DFT results

We ran r²SCAN on Cr2RuRh [Cm] and found that its states at the Fermi level per eV per atom of its element (Cr 3d) is 0.69, its states at the Fermi level per eV per atom of its element (Ru 4d) is 0.70 and its states at the Fermi level per eV per atom of its element (Rh 4d) is 0.47.
When Zr2NiIr2CuAl2 [P-4m2] is calculated with r²SCAN, the states at the Fermi level per eV per atom of its element (Zr 4d) is 0.49, the states at the Fermi level per eV per atom of its element (Ni 3d) is 0.17, the states at the Fermi level per eV per atom of its element (Ir 5d) is 0.25, the states at the Fermi level per eV per atom of its element (Cu 3d) is 0.22 and the states at the Fermi level per eV per atom of its element (Al 3p) is 0.24.
We ran r²SCAN on AuSbAs2 [C2/m] and found that its states at the Fermi level per eV per atom of its element (Au 5d) is 0.12, its states at the Fermi level per eV per atom of its element (Sb 5s) is 0.040, its states at the Fermi level per eV per atom of its element (Sb 5p) is 0.48, its states at the Fermi level per eV per atom of its element (As 4s) is 0.030 and its states at the Fermi level per eV per atom of its element (As 4p) is 0.16.
When RbCoOs2O8 [C2/m, No. 12] is calculated with r2SCAN+U, the states at the Fermi level per eV per atom of its element (Co 3d) is 0.28, the states at the Fermi level per eV per atom of its element (Os 5d) is 0.84 and the states at the Fermi level per eV per atom of its element (O 2p) is 0.26.
We ran r²SCAN on YTi2Ru3 [P4/mmm, No. 123] and found that its states at the Fermi level per eV per atom of its element (Y 4d) is 0.27, its states at the Fermi level per eV per atom of its element (Ti 3d) is 0.24 and its states at the Fermi level per eV per atom of its element (Ru 4d) is 0.21.
When LaSn [Cmcm, No. 63] is calculated with r²SCAN, the states at the Fermi level per eV per atom of its element (La 5d) is 1.04, the states at the Fermi level per eV per atom of its element (La 4f) is 0.065, the states at the Fermi level per eV per atom of its element (Sn 5s) is 0.007 and the states at the Fermi level per eV per atom of its element (Sn 5p) is 0.28.
When Ca2ScSe3 [Fddd, No. 70] is calculated with r²SCAN, the states at the Fermi level per eV per atom of its element (Ca 3d) is 0.29, the states at the Fermi level per eV per atom of its element (Sc 3d) is 1.72 and the states at the Fermi level per eV per atom of its element (Se 4p) is 0.049.
When Rh2AgGa2 [P4/mbm] is calculated with r²SCAN, the states at the Fermi level per eV per atom of its element (Rh 4d) is 0.43, the states at the Fermi level per eV per atom of its element (Ag 4d) is 0.063, the states at the Fermi level per eV per atom of its element (Ga 4s) is 0.028 and the states at the Fermi level per eV per atom of its element (Ga 4p) is 0.29.
We ran r²SCAN on GaSi64 [P-43m, No. 215] and found that its states at the Fermi level per eV per atom of its element (Ga 4s) is 0.023, its states at the Fermi level per eV per atom of its element (Ga 4p) is 0.10 and its states at the Fermi level per eV per atom of its element (Si 3p) is 0.059.
When MnPd2Pt8 [C2/m, No. 12] is calculated with r²SCAN, the states at the Fermi level per eV per atom of its element (Mn 3d) is 0.24, the states at the Fermi level per eV per atom of its element (Pd 4d) is 1.20 and the states at the Fermi level per eV per atom of its element (Pt 5d) is 1.20.
We ran r2SCAN+rVV10 on K3Pt2S4 [Cmcm, No. 63] and found that its states at the Fermi level per eV per atom of its element (Pt 5d) is 0.71 and its states at the Fermi level per eV per atom of its element (S 3p) is 0.52.
When ZrCr2 [I41/amd] is calculated with r²SCAN, the states at the Fermi level per eV per atom of its element (Zr 4d) is 0.75 and the states at the Fermi level per eV per atom of its element (Cr 3d) is 0.61.